First-principles data

formula & symmetry & system & method & remark & result \\
\hline
Ge(100)-(2×1) with coadsorbed OH and H (one pair per dimer, all OH along one edge of the dimer row) & - & band of the Mo-O stretch of O bonded to Ge and Mo (mixed with the Ge-O stretch of O bonded to Ge and Mo; one mode per cell) at the reacting site after the step O-H* + MoO2Cl2 → O-MoO2Cl* + HCl, 1.3 nm² cell & r2SCAN+rVV10 & not checked against measurements; this method's intensities are noisy on Si and Ge, and weak ones by twofold or more; the product may have lower forms & per-cell infrared absorption intensity for light polarized normal to the surface 74 km/mol \\
LuTe₃ & Cmcm, orthorhombic & r2SCAN structure, axes a < c < b & HSE06 + Boltzmann transport with a constant mean free path & the same calculation in r2SCAN missed its lab check; without dispersion, so weakly bound layers or chains may lie too far apart; so anisotropic that a polycrystal's value can lie far from the mean; numerically unsure, as it hardly conducts in one direction & Hall carrier density at 295 K from the absolute value of the average Hall coefficient 1.92 ×10²² cm⁻³ \\
Na₂In & C222₁, orthorhombic & axes a < c < b & r²SCAN & - & unit cell dimension a 8.793 Å; b-axis length 13.729 Å; cell parameter along the c axis 11.633 Å \\
A-type La₂O₃ & - & Cd atom occupying a La lattice site (CdLa) & r²SCAN & - & net atomic charge of Cd from Bader analysis, defect charge state +1 1.24 e; net atomic charge of Cd from Bader analysis, defect charge state -1 1.23 e; net atomic charge of Cd from Bader analysis, defect charge state -3 0.16 e \\
chlorine replacing aluminum at a Σ5 (310)[001] symmetrical tilt boundary in CsCl-structured NiAl & - & 1.29 solute atoms per nm² & RPBE & not checked against measurements & ΔE_seg, most stable site, referenced to the like site in bulk NiAl (negative for binding) -1.83 eV \\
O vacancy near the interface of HfO₂/SiO₂ on the Si(001) substrate & - & 0.2 Å into the Si from interface 4, the lower (001) face of Si against SiO2, at a site bonded to 2 Si & HISS & one site in one model; one charge is only metastable; the same calculation in HSE06 missed its lab check & E(0/-1) − EV, with EV of Si 2.97 eV; E(0/-2) − EV, with EV of Si 2.32 eV; E(-1/-2) − EV, with EV of Si 1.68 eV \\
single Si adatom on the Si-terminated (111) surface of C54-TiSi₂ & - & ideal cut, with a the shortest axis and c the longest & RPBE & not checked against measurements; another, rearranged cut of this plane is lower & effective formation energy (stoichiometric bulk reference, 300 °C) 0.25 eV \\
amorphous oxide with a metal composition of In:Ga:Zn = 5:1:6 & - & Zn atom (bonded to 4 O; 3.55 Å from the defect) at an O vacancy (charge 0; the missing O was bonded to 2 In and 2 Zn; nearest metals In at 1.4 Å, Zn at 2.2 Å, Zn at 2.6 Å, Zn at 2.6 Å and In at 2.7 Å) & HSE06 on r2SCAN geometries & such values missed their lab check; a learned potential made the glass & ⁶⁷Zn quadrupole coupling constant (C_Q) 11.6 MHz \\
non-crystalline In-Zn oxide of metal composition In:Zn = 5:1 & - & In atom (bonded to 6 O; 3.65 Å from the defect) at an O vacancy holding two H (charge 0; as two H on metals; the missing O was bonded to 3 In; nearest metals In at 2.0 Å, In at 2.1 Å, In at 2.3 Å, In at 2.8 Å and In at 3.3 Å) & LAK on r2SCAN geometries & such values missed their lab check, which had only other elements; a learned potential made the glass; the sign means little, as η is near 1 & ¹¹⁵In nuclear quadrupole coupling constant (C_Q) -194 MHz \\
alpha-quartz SiO2 & P3221 & Mg on Si's site next to a vacancy of O, charge 0, atom: O with 3 Si at 1.77 to 1.82 Å, 1.8 Å from the defect & r2SCAN ΔSCF & such values missed their lab check & final-state contribution to the O 1s core-level shift relative to the perfect crystal -0.41 eV \\
isolated neutral P–Sb atom pair & - & lowest electronic state found, the interaction energy over the bare nuclei's repulsion & scalar-relativistic r2SCAN & not checked against measurements & Coulomb screening function at an internuclear distance of 2.2 Å -0.000696 \\
β-SiC & - & Ni atom occupying a Si lattice site (NiSi) & HSE06 & a charge may not be stable; this method missed its lab check & highest stable defect charge state 2 e \\
InN & P63mc & basal 90° Shockley partial, Burgers vector 1/3⟨1-100⟩, line along ⟨11-20⟩, glide plane (0001), lowest core structure found, dipole array with cores 12 Å apart & r²SCAN & not checked against measurements & lowest Voronoi volume change per atom with respect to the bulk, In core -2.5 %; max. ΔV/V_bulk of the atomic Voronoi cells at the In core 15.7 % \\
acid dissociation [Si(C₆H₆O₇)(OH)₂(H₂O)] ⇌ [Si(C₆H₆O₇)(OH)₃]⁻ + H⁺ in water & - & ligand, in any protonation state: citrate & ωB97M-V/C-PCM//B3LYP-D4 with no outer waters and a literature proton hydration energy & the same calculation in ωB97M-V/SMD missed its lab check & negative base-10 logarithm of the acid dissociation constant at 25 °C -2.3 \\
monoclinic Ga₂O₃ & - & H–Li complex (Hᵢ–Li_Ga), charge +1, at a 4-fold site of Ga, Cs symmetry, local vibrational mode: the highest of 2 found about its light atoms, mainly a stretch of O-H & r²SCAN & further local modes may be missing & fractional contribution of the defect's hydrogen atom to the kinetic energy of the mode 0.94; normalized kinetic energy distribution (KED) weight in the mode for a neighboring O atom 0.97 Å away from the defect's H 0.06 \\
amorphous oxide with a metal composition of In:Ga:Zn = 3:1:1 & - & O atom (bonded to 2 In and 1 Ga; 3.21 Å from the defect) at an O vacancy (charge 0; the missing O was bonded to 2 In, 1 Ga and 1 Zn; nearest metals In at 1.4 Å, Ga at 1.7 Å, Zn at 2.5 Å, In at 2.5 Å and In at 3.7 Å) & LAK on r2SCAN geometries & such values missed their lab check; a learned potential made the glass & ¹⁷O quadrupolar coupling constant C_Q 4.04 MHz \\
Co(CH₃C(O)CHC(CH₂)O)(acac)* → Co(acac)* + CH₃C(O)CHC(CH₂)O* on the Co(0001) surface & - & acac: acetylacetonate & harmonic transition-state theory on r2SCAN+rVV10//rev-vdW-DF2 & the same calculation in rev-vdW-DF2 missed its lab check on barriers; its magnetic state may differ from rev-vdW-DF2's; no saddle, and the path may rise further & log10 of the rate constant of the forward reaction in s⁻¹ at 200 °C 10.9; log10 of the rate constant of the forward reaction in s⁻¹ at 300 °C 11.3; log10 of the rate constant of the forward reaction in s⁻¹ at 400 °C 11.6; log10 of the reverse rate constant in s⁻¹ at 300 °C, per site at unit coverages 12.2 \\
interstitial molecular O₂ in amorphous In-Ga-Zn-O with In:Ga:Zn of 3:2:1 & - & at a site beside a void where it rests at charge 0 as a triplet O2 molecule, with O bonded to Zn at 2.36 Å, and O bonded to no metal & DD-PBE0 & a learned potential made the glass; not checked against measurements, and a related check on crystals missed; one site in one model & effective correlation energy U 0.08 eV \\
the gas-phase dissociation Hf(SiCl3)Cl3⁻ → HfCl3 + SiCl3⁻ & - & - & ωB97M-V//ωB97X-D3(BJ) & not checked against measurements & E_diss at 0 K 1.79 eV \\
gas-phase dissociative ionization e⁻ + SiMe(NEt2) → Si(NEt2) + CH3⁺ + 2 e⁻ & - & - & CCSD(T)//ωB97X-D3(BJ) & not checked against measurements & thermodynamic threshold energy at 0 K 12.88 eV \\
Si(100)-(2×1), with one Cl on each dimer atom & - & Al atom (in C4H10Al; bonded to 2 C, and to Cl of the surface) of reacted AlEt3 (split into C4H10AlCl (with Cl from the slab, with no bond to the surface) and C2H5 (on Si)), coverage 0.85 per nm² & HSE06 ΔSCF on r2SCAN+rVV10 geometries & its lab check passed, but had no case like this; its calibration, in a metal, may not carry over; other products may be lower & Al 2p3/2 BE (vs. E_vac of the adsorbate-free surface, one-point calibration to experiment) 78.79 eV \\
gas-phase dissociative ionization e⁻ + SnCl2(NCMe) → SnCl2⁺ + MeCN + 2 e⁻ & - & NCMe: acetonitrile & PBE0-D3(BJ)//ωB97X-D3(BJ) & not checked against measurements & thermodynamic threshold energy at 0 K 10.46 eV \\
second transition state in the aqueous cleavage of the Si-O bond of Si(OH)3-OB(OH)3⁻ (a cluster model of borosilicate glass) by OH⁻ & - & 3 further explicit waters, etchant at 1 mol/L, associative path; at this point: Si-O breaks and H transfer & ωB97M-V/SMD//B3LYP-D4 & continuum solvation is poor at so high a charge & Si-O Wiberg bond order (bond to the leaving group) 0.43; IAO charge on the central Si atom 1.85 e; IAO charge on the leaving O -0.81 e \\
a free-standing (211) film of 3 cation layers cut from antipolar orthorhombic (Pbca) HfO2 & - & indexed on a 10.0 × 5.2 × 5.0 Å cell, bare & r2SCAN+rVV10 & the same calculation in HSE06 missed its lab check; the k-mesh can miss a band edge & bulk-referenced ionization potential (average of the two surfaces) 7.60 eV \\